gaseous Hf(OMe)4(SMe2)⁻, doublet, in loosely held pieces, anion of: (dimethyl sulfide)tetramethoxohafnium / ωB97X-D3(BJ) / minimum Hf-O distance: 1.984 Å / R_Hf–S: 2.577 Å